RPBE run on As substituting for Si at the (111) twin boundary in MnP-type NiSi, one solute atom per 1.14 nm² (remark: not checked against measurements) finished: E_seg at the most stable segregation site, relative to a substitutional site in bulk NiSi (negative if bound) = -0.25 eV